{"formula": "BaMg4Pb2Si", "sg": "P4/mmm", "xc": "DFT (PBEsol)", "density of states within about 0.2 eV of the Fermi level [states/eV per atom]": 0.354, "shear modulus (Hill average) [GPa]": 22.88, "Young's modulus (Hill average) [GPa]": 58.01, "elastic constant C11 [GPa]": 71.36, "elastic constant C12 [GPa]": 24.55, "elastic constant C13 [GPa]": 31.42}
{"formula": "SrCa2Ga", "sg": "P4/mmm", "xc": "DFT-LDA", "density of states within about 0.2 eV of the Fermi level [states/eV per atom]": 0.996}